Calculated properties

formula, system, method, remark, reaction entropy at 298 K and 1 bar [J/(mol K)], zero-point contribution to the reaction enthalpy [kJ/mol]
gas-phase abstraction Sc(Me-amd)3 + CH3 → Sc(CH3NC(CH3)NCH2)(Me-amd)2 + CH4, "Me-amd: N,N'-dimethylacetamidinate", ωB97X-D3(BJ), -, -4.2, 4.4
metathesis reaction Al(C₂H₅)F₂ + Zn(C₂H₅)₂ → Al(C₂H₅)₂F + Zn(C₂H₅)F in the gas phase, -, ωB97X-D3(BJ), -, -1.5, -0.8
gas-phase proton-transfer reaction BHCl₂ + H₂ → BH₂Cl + HCl, -, ωB97X-D3(BJ), -, 22.5, 7.8
gas-phase reaction MoF6 + Si(NH2)4 → Mo(NHSi(NH2)3)F5 + HF, second reactant: a molecular model of an amino group; surface modeled: silicon nitride, ωB97X-D3(BJ), "the new group bends back onto the metal, which a surface may not allow", -31.2, 0.7
gas-phase ligand exchange NiH(tmeda)Cl + AlH3 → NiH2(tmeda) + AlH2Cl, tmeda: tetramethylethylenediamine, ωB97X-D3(BJ), a ground state's spin is unsure, -6.2, 7.2
metathesis reaction Ga(CH₃)₃ + SiCl(CH₃)₃ → Ga(CH₃)₂Cl + Si(CH₃)₄ in the gas phase, -, ωB97X-D3(BJ), -, -13.9, 3.3
metathesis reaction TaH₂(CH₃)Cl₂ + AlH₃ → TaH₃Cl₂ + AlH₂(CH₃) in the gas phase, -, ωB97X-D3(BJ), -, 25.8, 2.0
gas-phase ligand exchange Zn(C2H5)2 + Al(N(CH3)2)3 → Zn(N(CH3)2)(C2H5) + Al(N(CH3)2)2(C2H5), -, ωB97X-D3(BJ), -, 27.2, -1.2
bimolecular gas-phase abstraction step SiCl₃ + IrCl(CO)₃ → SiCl₄ + Ir(CO)₃, -, ωB97X-D3(BJ), -, -13.8, -1.0
the gas-phase oxidative addition Ir(acac)(CO) + H2S → IrH(acac)(SH)(CO), acac: acetylacetonate, ωB97X-D3(BJ), -, -153.8, 8.5
the gas-phase protolysis Pt(CH3)3Cp + CH3CH2OH → Pt(CH3CH2O)(CH3)2Cp + CH4, -, ωB97X-D3(BJ), -, -42.0, -4.2
vapor-phase exchange reaction of SiH(CH₃)₂(N(CH₃)₂) with AlH₃ producing SiH₂(CH₃)(N(CH₃)₂) and AlH₂(CH₃), -, ωB97X-D3(BJ), -, 22.6, 2.0